Calculated properties

Formula & System & Method & Remark & CBM depth below vacuum [eV] \\
\hline
InGaS$_{2}$ & isolated sheet, 180°-twisted bilayer with S in the hollow position & r2SCAN+D3(BJ) & doubtful & 4.1 \\